* tetragonal (P42/nmc) ZrO2 with La on 6.25% of the cation sites and Nb on 6.25% of the cation sites, clamped to the polar phase's (001) plane at -2% biaxial strain, in its own lowest orientation, one quasi-random Zr28La2Nb2O64 cell: r2SCAN meta-GGA (remark: the same calculation in r2SCAN+rVV10 missed its lab check) energy difference from the polar Pca2_1 film, E − E_film(Pca2_1) -8.4 meV per formula unit
* amorphous In-Ga mixed oxide with a molar In-to-Ga ratio of 1:5, O atom (bonded to 1 In and 2 Ga; 3.16 Å from the defect) at an O vacancy holding one H (charge -1; as H on metal; the missing O was bonded to 1 In and 2 Ga; nearest metals Ga at 1.4 Å, Ga at 1.6 Å, In at 2.4 Å, Ga at 2.9 Å and Ga at 3.4 Å): r2SCAN meta-GGA (remark: not checked against measurements; a learned potential made the glass; metals trap two of the electrons, and in HSE06 such forms are almost never as stable as charge +1; without the cell's charged background, about 0.2 eV higher per unit of positive charge; with the core hole its sign may differ) initial-state contribution to the O 1s binding energy shift from the average over O atoms in the defect-free film 0.09 eV, change in the atom's initial-state O 1s binding energy on introducing the defect 0.12 eV
* bare Pt(111) slab, C atom (bonded to 3 H and C) of intact adsorbed EtOH, coverage = 0.94/nm2: r2SCAN on r2SCAN+rVV10 geometries C Bader charge (ground state) 0.01 e, Bader charge of C with the core hole (hole charge included) -1.12 e, gain in QTAIM electron population of the adsorbate due to the core hole (exaggerates the charge transfer) 0.29
* amorphous Ga-Zn mixed oxide with a molar Ga-to-Zn ratio of 5:1, Ga atom (bonded to 4 O; 3.53 Å from the defect) at an O vacancy holding one H (charge +1; as H on metal; the missing O was bonded to 3 Ga; nearest metals Ga at 1.8 Å, Ga at 2.3 Å, Ga at 3.1 Å, Zn at 3.1 Å and Ga at 3.5 Å): r2SCAN meta-GGA (remark: such values missed their lab check; a learned potential made the glass) ⁷¹Ga quadrupole coupling C_Q (eQV_zz/h) -22.5 MHz, electric field gradient asymmetry parameter 0.83
* α-quartz SiO₂, zirconium replacing silicon next to sodium at an interstitial site, charge 0, spin 1/2, about C1 symmetry, nucleus: Si with 4 O at 1.58 to 1.63 Å, 3.32 Å from the atom with the most spin: DD-PBE0 on HSE06 geometries (remark: this charge is never the stable one) integrated spin magnetization in the atom's Voronoi volume 0.001 electrons
* near-interface V_O, monoclinic HfO₂(001) on amorphous SiO₂, 0.5 Å into the monoclinic HfO2 from interface 2, total charge +2, reaction: H in the O vacancy + H on a nearby anion → the vacancy + H2: r2SCAN + transition-state theory with a kT/h prefactor (remark: one path at one site in one model; an end point may not be fully relaxed; more than one step, with one saddle converged; not checked against measurements) common logarithm of the zero-point-corrected back-reaction rate in s⁻¹ at 125 °C 0.4, common logarithm of the zero-point-corrected back-reaction rate in s⁻¹ at 400 °C 5.8
* dissociation of adsorbed H₂ into 2 H adatoms on Rh(211) at a Cp coverage of 2.2 nm⁻², slab cell with a surface area of 1.78 nm²: harmonic transition-state theory on RPBE//rev-vdW-DF2 (remark: the layer rearranges into a higher form than its reference, and a lower one may exist) lg(k_rev/s⁻¹) at 300 °C, site-normalised, unit coverages 1.2, log10 of the reactive sticking probability at 300 °C, assuming no blocking by the layer -8.6
* monoclinic ZrO₂, carbon replacing oxygen next to chlorine replacing oxygen, most stable configuration of each charge state: HSE06 hybrid DFT (remark: the supercell may bias an open shell's anisotropy; unreliable, as a carrier is only weakly bound; not checked against measurements) ε(-1/-2) − E_VBM at ΔV/V = -1.5% (hydrostatic) 5.054 eV, ε(-1/-2) − E_VBM at ΔV/V = +1.5% (hydrostatic) 5.310 eV, (-1/-2) charge transition level above the VBM at +2% biaxial strain in the (001) plane 4.855 eV, (-1/-2) charge transition level above the VBM at -1% strain under uniaxial stress along [100] 5.139 eV, (-1/-2) charge transition level above the VBM at +1% strain under uniaxial stress along [100] 5.263 eV
* elementary step Al(CH₃)₂Cl* → Al(CH₃)₂* + Cl* on the Al/Ni-terminated NiAl(110) surface precovered by 3.0 Me-amd nm⁻², 1.64 nm² cell, Me-amd: N,N'-dimethylacetamidinate: rev-vdW-DF2 r(Al···Cl) of the scissile bond in the transition structure 2.54 Å, magnitude of the imaginary vibrational wavenumber at the saddle point, slab kept rigid 37 1/cm, net adsorbate charge at the transition state from Bader analysis -0.33 e, zero-point energy correction to the forward activation energy 0.02 eV
* CoSi (P2₁3, #198), freestanding 0.66 nm thick membrane with (100) surface orientation, made, 12 atomic planes, top and bottom Co/Si-terminated and truncated 0.87 Å above the next Co/Si plane, ordered Cl adatoms on the top face at a coverage of 5.2 nm⁻², 300 K, in-plane transport along the better-conducting <100> axis: r2SCAN meta-GGA (remark: not checked against measurements; a lower magnetic state may have been missed; magnetic here, unlike the bulk, perhaps spuriously; functionals differ widely on its moments; very sensitive to the Fermi level) ballistic Landauer conductance per unit width at μ − E_F = -0.2 eV 1.94 G₀/nm, ballistic Landauer conductance per unit width at μ − E_F = -0.1 eV 1.58 G₀/nm, ballistic Landauer conductance per unit width at μ − E_F = +0.1 eV 2.04 G₀/nm, ballistic Landauer conductance per unit width at μ − E_F = +0.2 eV 2.41 G₀/nm
* amorphous 2:1:2 indium-gallium-zinc oxide, O atom (of a hydroxyl; neighbours Zn at 2.07 Å (which has 4 O), In at 2.27 Å (6 O), In at 2.37 Å (6 O); H at 0.970 Å; 0.97 Å from the defect) at interstitial H (charge +1; as a hydroxyl; nearest metals Zn at 2.4 Å, In at 2.7 Å, In at 2.7 Å, In at 2.8 Å and Zn at 2.9 Å): r2SCAN meta-GGA (remark: not checked against measurements; a learned potential made the glass; without the cell's charged background, about 0.2 eV higher per unit of positive charge; with the core hole its sign may differ) initial-state contribution to the O 1s binding energy shift from the average over O atoms in the defect-free film 0.96 eV, change in the atom's initial-state O 1s binding energy on introducing the defect 0.82 eV
* the gas-phase oxidative addition Pt(CH3)2(CO) + N2H4 → Pt(CH3)2(NH2)2(CO): transition-state theory with Eckart tunneling on CCSD(T)//ωB97X-D3(BJ) (remark: the same calculation in ωB97M-V missed its lab check on rates; spin-contaminated; may be far slower at low pressure; its basis overbinds saddles with such heavy atoms, so the barrier is probably too low) log10 of the high-pressure-limit rate constant (cm³ molecule⁻¹ s⁻¹) at 100 °C -30.9, log10 of the high-pressure-limit rate constant (cm³ molecule⁻¹ s⁻¹) at 200 °C -27.5, log10 of the high-pressure-limit rate constant (cm³ molecule⁻¹ s⁻¹) at 300 °C -25.2, log10 of the high-pressure-limit rate constant (cm³ molecule⁻¹ s⁻¹) at 400 °C -23.5
* RuSi (Pm-3m, #221), lanthanum diffusion via vacancies, substitutional on the Si site, paired with V_Si: r2SCAN meta-GGA (remark: not checked against measurements) solute–vacancy binding enthalpy at 0 K (positive when the pair is bound) 0.05 eV
* Si-H scission in the SiGe cluster model SiH(GeH₃)₂-H by HF in the presence of H₃O⁺ in water, 1 M pre-complexed etchant, +3 explicit H2O, direct reaction, no adduct formed: ωB97M-V/SMD//B3LYP-D4 (remark: this method missed its lab check; the change with temperature is unreliable) activation free energy at 80 °C (largest rise from the reactants or any earlier minimum) 110.5 kJ/mol, log10 of the Eyring rate constant per bond (s⁻¹) at 80 °C and 1 M preassociated etchant -3.5
* Mo-substituted rutile GeO₂ (P42/mnm) ([Mo] = 2.2×10²¹ cm⁻³, 6.25% of Ge sites), periodically repeated neutral dopants, lattice constants fixed at the undoped r2SCAN values, no SOC: LAK on r2SCAN geometries (remark: not checked against measurements) E − E_VBM of the second-lowest minority-spin Mo d level in the conduction band, band average 4.47 eV, minimum of the second-lowest minority-spin Mo d-derived conduction-band level relative to the valence band maximum 4.35 eV, top of the second-lowest minority-channel Mo d-like state in the conduction band above the VB edge 4.57 eV, fractional occupancy of the second-lowest Mo d-derived level in the conduction band, minority spin 0.0 %, Mo character of the second-lowest minority-spin Mo-d level in the CB 70 %
* InMe3 adsorbed on bare α-Al2O3(1-102), molecular adsorbate, areal density 0.82 nm⁻²: ωB97M-V//r2SCAN+rVV10 (remark: not checked against measurements) E_ads (negative for stable adsorption) -1.84 eV
* bare (10-10)-oriented GaN surface, ordered monolayer of the carboxylic acid C12H24O3 (R-COOH → RCOO* + H*, R = 11-hydroxyundecyl, H* on a surface anion): optB88-vdW on rev-vdW-DF2 geometries (remark: this kind of calculation missed its lab check) energetically most favorable coverage on a per-molecule basis (out of 2.43, 3.04 and 4.06) 3.04 molecules/nm²
* first transition state in the aqueous cleavage of the P-O bond of PH(O)(OCH2CH3)-OCH2CH3 by acid hydrolysis with H3O⁺, 3 further explicit waters, etchant at 1 mol/L, associative path; at this point: P-O forms and 2 H transfers: ωB97M-V/SMD//B3LYP-D4 Wiberg bond index of the P–O bond to the leaving group 0.81, central P atomic charge (IAO) 1.94 e, net atomic charge of the leaving O from IAO population analysis -0.68 e, Wiberg bond index of the forming P–O bond 0.27
* amorphous Ga-Zn mixed oxide with a molar Ga-to-Zn ratio of 1:1, Ga atom (neighbours O at 1.84, 1.85, 1.85 and 1.89 Å; nearest metal Zn at 3.19 Å; 4.93 Å from the defect) at an O vacancy holding one H (charge 0; as H on metal; the missing O was bonded to 1 Ga and 3 Zn; nearest metals Zn at 1.8 Å, Zn at 1.9 Å, Ga at 1.9 Å, Ga at 2.9 Å and Zn at 3.0 Å): HSE06 on r2SCAN geometries (remark: a learned potential made the glass; it may ionize in a larger cell; this form is never the stable one in HSE06) s-channel spin population in the atom's projector augmented-wave sphere 0.008 electrons, α minus β p-electron population in the atom's PAW sphere 0.005 electrons, spin-up minus spin-down d occupation in the atom's PAW sphere 0.001 electrons
* lanthanum–rhenium neutral-atom pair in isolation, lowest-lying state found, central collision (b = 0), energy in the centre-of-mass frame: scalar-relativistic PBE0 (remark: not checked against measurements) distance of closest approach at 1000 eV 0.761 Å, distance of closest approach at 3000 eV 0.563 Å
* amorphous Ga₂O₃ (a-Ga₂O₃), O atom (bonded to 3 Ga; 3.12 Å from the defect) at an O vacancy (charge +2; the missing O was bonded to 3 Ga; nearest metals Ga at 2.1 Å, Ga at 2.2 Å, Ga at 3.0 Å, Ga at 3.1 Å and Ga at 3.3 Å): HSE06 on r2SCAN geometries (remark: such values missed their lab check; a learned potential made the glass; the sign means little, as η is near 1) C_Q (e²qQ/h) of ¹⁷O 4.90 MHz
* OH/NH-terminated β-Si₃N₄(0001) (6.0 OH/nm², 6.0 NH/nm²), etch step (*N)SiF3 + HF(g) + HF(g) → *NH + HF(g) + SiF4(g) (HF breaking the last Si-N back bond, with a second HF as the proton's relay; once the site has reacted with 2 HF), A_cell = 1.50 nm²: RPBE//r2SCAN+rVV10 (remark: r2SCAN+rVV10 missed its lab check on barriers; the adsorbed state has already changed a bond; the surface is metastable, as it has a lower form) barrier height ΔE‡ above the adsorbed pre-reaction complex 1.65 eV
* Co/Si-terminated CoSi₂(110) with one outermost Co atom replaced by Ti: BEEF-vdW on rescaled rev-vdW-DF2 geometries (remark: the same calculation in rev-vdW-DF2 missed its lab check on pure metals) formation energy of substitutional Ti on the Co site, referenced to solid Ti and ferromagnetic solid Co 0.23 eV
* gaseous Ge(OH)(iPr-amd), name: (N,N'-diisopropylacetamidinato)(hydroxo)germanium: G0W0@ωB97X-D3(BJ)//ωB97X-D3(BJ) (remark: not checked against measurements) binding energy of occupied level 21 counted down from the HOMO, degenerate levels counted once 20.4 eV, binding energy of occupied level 22 counted down from the HOMO, degenerate levels counted once 22.5 eV, binding energy of occupied level 23 counted down from the HOMO, degenerate levels counted once 23.7 eV, binding energy of occupied level 24 counted down from the HOMO, degenerate levels counted once 23.8 eV, binding energy of occupied level 25 counted down from the HOMO, degenerate levels counted once 25.2 eV, binding energy of occupied level 26 counted down from the HOMO, degenerate levels counted once 27.0 eV
* wurtzite ZnO (P63mc), S on O's site, charge 0, C3v symmetry, local vibrational mode: the highest of 2, 2-fold degenerate, in a phonon gap: r2SCAN meta-GGA (remark: its lab check passed, but had no case like this) harmonic isotope shift for ³²S → ³⁴S at the S atom of the defect -7.5 1/cm
* extra carbon atom in an interstitial position near the SiO₂/SiC(11-20) boundary (4H polytype), interface 2, site 6.3 Å inside 4H-SiC, bonding (1C, 2Si) at +2 and (1C, 3Si) at -2: HSE06 hybrid DFT (remark: one site in one model; this method missed its lab check) C-13 A_iso for the atom with the most unpaired spin in the -1 charge state 32.1 MHz
* uncovered AlN (10-10) crystal face, etch step SOCl2(g) → Cl (on 1 Al) + SOCl (on 1 Al and 1 N), with the surface's Al-N formed, and Al-N parted (SOCl2 breaking its S-Cl bond), A_cell = 0.93 nm²: RPBE//r2SCAN+rVV10 (remark: not checked against measurements; a lower product lies off this path; crowded by its periodic images) relative energy of the product (separated reactants = 0) -3.43 eV
* amorphous Al2O3 on amorphous InGaZnO4, added N atom (bonded to 1 N at 1.56 Å, 2 Al at 1.90 to 2.02 Å and 1 Zn at 2.15 Å; 1.1 Å into the amorphous Al2O3 from the interface) at an O vacancy with 2 N in place of 2 O beside it (charge +2; 0.6 Å into the amorphous Al2O3 from the interface) in a stack: r2SCAN ΔSCF on HSE06 geometries (remark: atoms' shifts narrowly missed their lab check; one small model of the interface; includes a wider rearrangement of the stack; an unsure alignment; atoms move off their sites) core-level N 1s binding energy (on a scale that puts the mean O 1s line of the amorphous Al2O3 at 531 eV, calibrated to one measured line of each element) 397.88 eV
* ordered Hf₀.₅Zr₀.₅O₂ (Pc, #7), zinc replacing hafnium, total spin moment of 0 μB in the 0 charge state and 1 μB in the -1 charge state: DD-r2SCAN (remark: a lower electronic state was found; one charge is never the lowest (negative U); such values missed their lab check) vertical PL energy, conduction band electron captured by the defect at q = 0 0.10 eV
* the aqueous cleavage of the Si-H bond of Si(OSiH3)2(SiH3)-H (a cluster model of silicon's native oxide) by HF with H3O⁺, 3 further explicit waters, etchant at 1 mol/L, its parts already together, associative path: ωB97M-V/SMD//B3LYP-D4 (remark: this method missed its lab check) ΔG‡ component at 25 °C from the electronic energy in vacuum 32.3 kJ/mol, implicit-solvent correction to the activation free energy at 25 °C -16.6 kJ/mol, zero-point vibrational energy (ZPVE) contribution to the Gibbs energy of activation at 25 °C 7.5 kJ/mol, thermal enthalpy component of the free energy barrier at 25 °C -1.9 kJ/mol, entropic contribution (−TΔS‡) to the Gibbs free energy of activation at 25 °C 62.2 kJ/mol
* gas-phase abstraction Rh(CH3NC(CH3)NCH3)(CO)₂ + F → Rh(CH₃NC(CH₂)NCH₃)(CO)₂ + HF, Me-amd: N,N'-dimethylacetamidinate: ωB97X-D3(BJ) ΔS_r(T = 298 K, P = 1 bar) 13.1 J/(mol K), ΣZPE(products) − ΣZPE(reactants) -11.3 kJ/mol
* the reaction Co(EtCp)2(g) + 14 HCOOH(g) → Co(s) + 28 CO(g) + 23 H2(g): r2SCAN+rVV10//rev-vdW-DF2 (remark: this method missed its lab check, putting depositions too far uphill) reaction energy without zero-point or thermal corrections 38.12 eV, Gibbs reaction energy at 200 °C, all gases at 1 bar each 8.34 eV, Gibbs reaction energy at 300 °C, all gases at 1 bar each 3.38 eV, Gibbs reaction energy at 400 °C, all gases at 1 bar each -1.61 eV